Calculated properties

PET-MAD-S 1.6 (machine-learned potential) run on O₃S₃W₂ in Fmmm (remark: doubtful: the cell and its end members may not have kept one structure) finished: ΔH_mix relative to WO₃ (Pm3̄m) and WS₃ (Pm3̄m) = 92.71 meV atom⁻¹